- FeCo4Pd3Pt3Cu (Pm, monoclinic): HISS (remark: doubtful: the cell isn't fully relaxed) total magnetic moment per atom 1.22 μB/atom